Computed values

transition-state theory on ωB97M-V//r2SCAN+rVV10 predicts that MoO2Cl2 adsorbed on a full inhibitor layer of 2,2,6,6-tetramethyl-3,5-heptanedione (enol) (bound by Hthd + OH* → C11H19O2* + H2O; 1.4 per nm²), less one molecule per cell, on amorphous SiO₂ surface bearing 4.1 OH groups per nm² (surface cell area 1.45 nm², p = 10 Pa) (remark: not checked against measurements; one patch of a glass that a learned potential made; the slab has a lower form; with estimated vibrations) has a common logarithm of the fraction of sites occupied by the intact molecule at equilibrium at 400 °C, disregarding reactions of -6.4.

transition-state theory on HSE06-D3(BJ)//r2SCAN+rVV10 predicts that MoO2Br2 adsorbed on a full inhibitor layer of acetylacetone (enol) (bound by Hacac + NH2* → C5H7O2* + NH3; 3.4 per nm²), less one molecule per cell, on amorphous Si₃N₄, surface groups: 4.3 NH₂/nm² + 4.3 NH/nm² (surface cell area 1.16 nm², p = 10 Pa) (remark: not checked against measurements; one patch of a glass that a learned potential made; the slab has a lower form; with estimated vibrations) has a common logarithm of the fraction of sites occupied by the intact molecule at equilibrium at 400 °C, disregarding reactions of -6.1.

transition-state theory on rev-vdW-DF2//r2SCAN+rVV10 gives (cyclopentadienyl)tris(dimethylamido)hafnium adsorbed on a full inhibitor layer of butanal (bound by butanal → C4H7O* + ½ H2; 3.8 per nm²) on clean ruthenium (0001) surface (surface cell area 1.57 nm², p = 10 Pa) (remark: not checked against measurements; with estimated vibrations) a common logarithm of the fraction of sites occupied by the intact molecule at equilibrium at 250 °C, disregarding reactions of -10.5.

transition-state theory on optB88-vdW//r2SCAN+rVV10 gives bis(ethylbenzene)molybdenum adsorbed on a full inhibitor layer of butylphosphonic acid (bound by BuPO3H2 + OH* → PC4H10O3* + H2O; 5.4 per nm²), less one molecule per cell, on amorphous Al₂O₃ surface bearing 7.2 OH groups per nm² (surface cell area 1.11 nm², p = 10 Pa) (remark: not checked against measurements; crowded by its periodic images; one patch of a glass that a learned potential made; the reference layer relaxed to a lower form; the slab has a lower form; with estimated vibrations) a common logarithm of the fraction of sites occupied by the intact molecule at equilibrium at 250 °C, disregarding reactions of -3.1.

transition-state theory on rev-vdW-DF2//r2SCAN+rVV10 gives pivalic acid adsorbed on amorphous HfO₂ surface bearing 6.7 OH groups per nm² (surface cell area 1.19 nm², p = 10 Pa) (remark: not checked against measurements; one patch of a glass that a learned potential made) a common logarithm of the fraction of sites occupied by the intact molecule at equilibrium at 250 °C, disregarding reactions of -1.5.

transition-state theory on optB88-vdW//r2SCAN+rVV10 predicts that MoCl5 adsorbed on a full inhibitor layer of diethyl sulfide (bound by Et2S → C2H5S* + C2H5*; 2.7 per nm²) on clean tungsten (110) surface (surface cell area 1.48 nm², p = 10 Pa) (remark: not checked against measurements; the inhibitors move aside, over an unknown barrier; with estimated vibrations) has a common logarithm of the fraction of sites occupied by the intact molecule at equilibrium at 400 °C, disregarding reactions of 0.0.

transition-state theory on rev-vdW-DF2//r2SCAN+rVV10 gives HfI4 adsorbed on a full inhibitor layer of butanethiol (bound by BuSH → C4H9S* + ½ H2; 6.1 per nm²), less one molecule per cell, on bare Cu(111) (1.48 nm² cell, gas at 10 Pa) (remark: not checked against measurements; with estimated vibrations) a common logarithm of the fraction of sites occupied by the intact molecule at equilibrium at 250 °C, disregarding reactions of -9.6.

transition-state theory on rev-vdW-DF2//r2SCAN+rVV10 predicts that bis(ethylcyclopentadienyl)ruthenium adsorbed on a full inhibitor layer of benzenethiol (bound by PhSH → C6H5S* + ½ H2; 2.8 per nm²), less one molecule per cell, on clean (100)-oriented TiN surface (surface cell area 1.78 nm², p = 10 Pa) (remark: not checked against measurements; its electronic state is in doubt; with estimated vibrations) has a common logarithm of the fraction of sites occupied by the intact molecule at equilibrium at 250 °C, disregarding reactions of -7.6.

transition-state theory on HSE06-D3(BJ)//r2SCAN+rVV10 gives tricarbonyl(trimethylenemethane)ruthenium adsorbed on a full inhibitor layer of 3-hexyne (bound by hexyne + H* → C6H11*; 2.7 per nm²) on amorphous TiO₂ surface bearing 4.1 OH groups per nm² (surface cell area 1.46 nm², p = 10 Pa) (remark: not checked against measurements; one patch of a glass that a learned potential made; with estimated vibrations) a common logarithm of the fraction of sites occupied by the intact molecule at equilibrium at 250 °C, disregarding reactions of -9.6.

transition-state theory on optB88-vdW//r2SCAN+rVV10 predicts that MoO2Cl2 adsorbed on a full inhibitor layer of diethyl sulfide (bound by Et2S → C2H5S* + C2H5*; 2.6 per nm²), less one molecule per cell, on bare Mo(110) (1.54 nm² cell, gas at 10 Pa) (remark: not checked against measurements; the reference layer relaxed to a lower form; with estimated vibrations) has a common logarithm of the fraction of sites occupied by the intact molecule at equilibrium at 400 °C, disregarding reactions of 0.0.